First-principles data

Cs2Na2Mg4Sb3As (No. 107); PET-OMAD-S (machine-learned potential); elastic stiffness constant C44: 4.69 GPa; Hill-averaged Poisson ratio: 0.275; aggregate compressional wave velocity VP: 2.864 km/s; vt (polycrystal): 1.597 km/s; θD from elastic constants: 166.3 K